- amorphous InGaZnO4 with 6.9 OH per nm², reaction Ru(PhEt)(Et-chd) → Ru(PhEt)* + Et-chd (Ru(PhEt)(Et-chd) = (1-ethyl-1,4-cyclohexadiene)(ethylbenzene)ruthenium), 1.16 nm² cell: HSE06-D3(BJ)//r²SCAN+rVV10 (remark: r2SCAN+rVV10 missed its lab check on barriers; a lower path may exist; crowded by its periodic images; one patch of a glass that a learned potential made; the saddle may be that of another motion; the slab has a lower form) transition-state energy relative to the adsorbed state 1.68 eV
- amorphous HfO2 surface with an OH density of 6.7 nm⁻² and chemisorbed O-Ru(C6H6)(chd·H)* formed when Ru(C6H6)(chd) reacts at O-H* with H transferred to the chd ligand, reaction Ru(C6H6)(chd·H)* + H2 → RuH(C6H6)* + chd·H2, 1.19 nm² cell: rev-vdW-DF2//r²SCAN+rVV10 (remark: not checked against measurements; a lower path may exist; one patch of a glass that a learned potential made; other bonds change too) transition-state energy relative to the adsorbed state 0.82 eV, ETS relative to the separated reactants 0.69 eV
- bare Ru(0001) surface, reaction Cu(hfac)2 → Cu(hfac)* + hfac* (Cu(hfac)2 = bis(hexafluoroacetylacetonato)copper), 1.57 nm² cell: rev-vdW-DF2//r²SCAN+rVV10 (remark: r2SCAN+rVV10 missed its lab check on barriers; a higher saddle may lie on the way; an unconfirmed saddle; crowded by its periodic images; the adsorbed molecule has a nearly broken bond) transition-state energy relative to the adsorbed state 0.88 eV
- TiN(111) capped by 1 ML O in the next-layer N positions, with one in three O bearing H, reaction O-H* + Hf(MeCp)2Me(OMe) → O-Hf(MeCp)2(OMe)* + CH4 (Hf(MeCp)2Me(OMe) = methoxo(methyl)bis(methylcyclopentadienyl)hafnium), 1.62 nm² cell: RPBE//r²SCAN+rVV10 (remark: r2SCAN+rVV10 missed its lab check on barriers; a lower path may exist) transition-state energy relative to the adsorbed state 1.22 eV, ETS relative to the separated reactants 1.53 eV
- bare Cu(111) surface, reaction Ir(MeCp)(chd) → Ir(MeCp)* + chd* (Ir(MeCp)(chd) = (1,3-cyclohexadiene)(methylcyclopentadienyl)iridium), 0.88 nm² cell: RPBE//r²SCAN+rVV10 (remark: r2SCAN+rVV10 missed its lab check on barriers) transition-state energy relative to the adsorbed state 1.62 eV, ETS relative to the separated reactants 2.10 eV
- Ge(100)-(2×1):H with one H per dimer atom, reaction HfCl4 → HfCl3* + Cl*, 1.28 nm² cell: optB88-vdW//r²SCAN+rVV10 (remark: r2SCAN+rVV10 missed its lab check on barriers) transition-state energy relative to the adsorbed state 1.50 eV, ETS relative to the separated reactants 0.87 eV
- bare W(110) surface, reaction [C4H9S]* + Mo(C6H6)2 → [C4H9S]Mo(C6H6)* + C6H6 at a full inhibitor layer of butanethiol (bound by BuSH → C4H9S* + ½ H2; 6.1 per nm²), 1.48 nm² cell: optB88-vdW//r²SCAN+rVV10 (remark: not checked against measurements; from a constrained structure, not a true saddle) transition-state energy relative to the adsorbed state 9.50 eV
- Si(100)-2×1 fully covered by H–Si–Si–NH2 dimers with the same orientation along the row, reaction N-H* + MoO2Cl2 → N-MoO2Cl* + HCl, 1.18 nm² cell: r²SCAN+rVV10 (remark: this method missed its lab check on barriers) transition-state energy relative to the adsorbed state 0.54 eV, ETS relative to the separated reactants -0.68 eV
- Cu2O(100) with 5.6 bridging OH per nm² (a model of copper's native oxide), carrying the product of Mo(C6H6)2 → C12H11Mo* + H* (by C-H scission), reaction Mo(C6H6)(C6H5)* + H2 → Mo(C6H5)(H2)* + C6H6 (with the co-reactant's H-H bond parted), 1.43 nm² cell: r²SCAN+rVV10 (remark: not checked against measurements; a higher saddle may lie on the way; a lower path may exist; an approximate top, which may be no true saddle; an unconfirmed saddle; the precursor's own reaction is doubtful) transition-state energy relative to the adsorbed state 1.38 eV, ETS relative to the separated reactants 1.27 eV
- α-cristobalite SiO2(101) surface with 4.9 Si-H groups per nm², reaction Si-H* + Hf(MeCp)2Me(OMe) → Si-OMe* + HfH(MeCp)2Me (Hf(MeCp)2Me(OMe) = methoxo(methyl)bis(methylcyclopentadienyl)hafnium), 1.63 nm² cell: r²SCAN+rVV10 (remark: this method missed its lab check on barriers; a lower path may exist) transition-state energy relative to the adsorbed state 1.08 eV, ETS relative to the separated reactants 0.47 eV
- Si0.5Ge0.5(100), with OH on each dimer's Si and H on its Ge, on alternate sides of the row, reaction Ge-H* + MoO2Cl2 → Ge-(MoO2Cl2·H)*, 1.22 nm² cell: optB88-vdW//r²SCAN+rVV10 (remark: r2SCAN+rVV10 missed its lab check on barriers; a lower, reacted state exists; one random arrangement of the alloy) transition-state energy relative to the adsorbed state 0.67 eV
- bare NiAl(110), reaction Ru(tmm)(CO)3 → C7H5O3Ru* + H* (by C-H scission; Ru(tmm)(CO)3 = tricarbonyl(trimethylenemethane)ruthenium), 0.92 nm² cell: rev-vdW-DF2//r²SCAN+rVV10 (remark: r2SCAN+rVV10 missed its lab check on barriers; a higher saddle may lie on the way; the adsorbed molecule has a nearly broken bond) transition-state energy relative to the adsorbed state 0.80 eV
- amorphous TiO2 with 4.1 OH per nm², carrying the product of O-H* + Mo(cht)(CO)3 → O-Mo(CO)3(cht·H)*, reaction Mo(CO)3(cht·H)* + H2 → Mo(CO)2(cht·H)(H2)* + CO, 1.46 nm² cell: rev-vdW-DF2//r²SCAN+rVV10 (remark: not checked against measurements; a lower path may exist; one patch of a glass that a learned potential made; the ligand could probably leave far faster unaided) transition-state energy relative to the adsorbed state 0.96 eV, ETS relative to the separated reactants 0.87 eV
- bare Co(0001) surface, reaction C4H7O* → C3H7* + CO* at a full inhibitor layer of butanal (bound by butanal → C4H7O* + ½ H2; 6.1 per nm²), 1.47 nm² cell: RPBE//r²SCAN+rVV10 (remark: r2SCAN+rVV10 missed its lab check on layers' densities and losses) reaction barrier 1.23 eV
- amorphous Ta2O5 surface with 4.7 OH per nm², after dissociative adsorption Ru(chd)(CO)3 → Ru(chd)(CO)2* + CO, reaction Ru(chd)(CO)2* + H2 → Ru(chd)(CO)2(H2) (which leaves the surface), 1.27 nm² cell: r²SCAN+rVV10 (remark: not checked against measurements; one patch of a glass that a learned potential made; the precursor's own reaction is doubtful; the saddle may be that of another motion; the slab has a lower form) transition-state energy relative to the adsorbed state 0.60 eV, ETS relative to the separated reactants 0.50 eV
- amorphous Si3N4 with 4.3 NH2 and 4.3 NH per nm², carrying the product of N-H* + Ru(cymene)(chd) → N-Ru(cymene)(chd·H)*, reaction Ru(cymene)(chd·H)* + H2 → Ru(chd·H)(H2)* + cymene (with the co-reactant's H-H bond parted), 1.16 nm² cell: optB88-vdW//r²SCAN+rVV10 (remark: not checked against measurements; a lower path may exist; crowded by its periodic images; its edge-sharing tetrahedra may be unusually reactive; one patch of a glass that a learned potential made; the reference surface relaxed to a lower form; the saddle covers only part of the step; the slab has a lower form; the surface rearranged as it relaxed) transition-state energy relative to the adsorbed state 0.92 eV, ETS relative to the separated reactants 0.78 eV